HISS run on HfZrO4 (No. 7), complex of the O vacancy and Si at the Hf position (V_O–Si_Hf), O site, CN = 2 Hf + 1 Zr, ⟨d⟩ = 2.11 Å, M = 0 μB (q = +2) and 1 μB (q = +1) (remark: one charge is never the lowest (negative U); such values missed their lab check) finished: vertical luminescence energy for conduction-band electron capture, initial defect charge +2 = 0.35 eV, vertical excitation energy from the defect level to the CBM, initial charge state +1 = 3.01 eV
HSE06 hybrid DFT run on β-Ga2O3 (C2/m), C on O's site next to interstitial H, on the O site with 3 Ga neighbours at a mean 1.91 Å, net spin 1 μB at charge +2 and 0 μB at charge +1, in a metastable form at charge +1 (remark: it has rearranged away from the named sites; one charge is never the lowest (negative U); the host also self-traps holes; such energies were too low in their lab check) finished: vertical PL energy, valence band hole captured by the defect at q = +1 = 0.46 eV, vertical optical transition energy for hole ionization at q = +2 = 3.89 eV
r2SCAN meta-GGA run on bixbyite Y2O3, Ni at the Y position (Ni_Y), Y site in a shell of 6 O, mean radius 2.28 Å, charge states 0 and -1 with net moments of 1 μB and 2 μB respectively (remark: the host also self-traps holes; such energies were too low in their lab check) finished: vertical PL energy, valence band hole captured by the defect at q = -1 = 0.16 eV, vertical optical transition energy for hole ionization at q = 0 = 2.44 eV
r2SCAN meta-GGA run on monoclinic HfO2 (P21/c), La on Hf's site next to Zr on Hf's site, net spin 1 μB at charge 0 and 0 μB at charge -1 (remark: such energies were too low in their lab check) finished: vertical luminescence energy for conduction-band electron capture, initial defect charge 0 = 3.24 eV
DD-r2SCAN run on Si, complex of interstitial C and a substitutional Ge impurity (C_i–Ge_Si), total magnetization (μB): 1 for q = +1, 0 for q = 0 (remark: such values missed their lab check) finished: vertical luminescence energy for conduction-band electron capture, initial defect charge +1 = 0.72 eV, vertical excitation energy from the defect level to the CBM, initial charge state 0 = 0.92 eV, vertical PL energy, valence band hole captured by the defect at q = 0 = 0.23 eV, vertical optical transition energy for hole ionization at q = +1 = 0.43 eV